Q: What does DFT (LDA) give for tetragonal strontium titanium molybdenum oxide (Sr2TiMoO6) (I4/m, no. 87)?
A: The mean density of states in a window of roughly ±0.2 eV centred on EF is 0.303 states/eV per atom and the highest spin moment of any atom is 0.000 Bohr magnetons.